Computed values

| crystal | case | functional | remark | result |
|---|---|---|---|---|
| gaseous Ge(dmamp)2 | dmamp: 1-dimethylamino-2-methyl-2-propoxo | ωB97M-V//PBE0-D3(BJ) | - | ground-state 2S+1 1 |
| gaseous PBr2⁺ | cation of: phosphorus dibromide | ωB97M-V//ωB97X-D3(BJ) | - | 2S+1 (ground state) 1 |
| gaseous RuHCl3 | - | ωB97M-V//ωB97X-D3(BJ) | a ground state's spin is unsure | multiplicity of the electronic ground state 1 |
| gaseous W(O)Me2⁺ | cation of: dimethyloxotungsten | ωB97M-V//ωB97X-D3(BJ) | - | 2S+1 (ground state) 2 |
| gaseous Co(OMe) | name: methoxocobalt | ωB97M-V//ωB97X-D3(BJ) | a ground state's spin is unsure; spin-contaminated | 2S+1 (ground state) 3 |
| gaseous Ta(SH)3⁻ | rearranged, anion of: tris(sulfanyl)tantalum | ωB97M-V//ωB97X-D3(BJ) | - | 2S+1 (ground state) 2 |
| gaseous Os(CO)5 | - | ωB97M-V//PBE0-D3(BJ) | - | ground-state 2S+1 1 |
| gaseous Nb(SH) | name: (sulfanyl)niobium | ωB97M-V//ωB97X-D3(BJ) | - | 2S+1 (ground state) 5 |
| gaseous V(OiPr)⁺ | cation of: isopropoxovanadium | ωB97M-V//ωB97X-D3(BJ) | - | 2S+1 (ground state) 4 |
| gaseous FeCp⁻ | anion of: (cyclopentadienyl)iron | ωB97M-V//ωB97X-D3(BJ) | - | 2S+1 (ground state) 5 |
| gaseous Cr(PF3)2⁺ | cation of: bis(trifluorophosphine)chromium | ωB97M-V//ωB97X-D3(BJ) | - | 2S+1 (ground state) 6 |
| gaseous TaMe | - | ωB97M-V//PBE0-D3(BJ) | - | ground-state 2S+1 3 |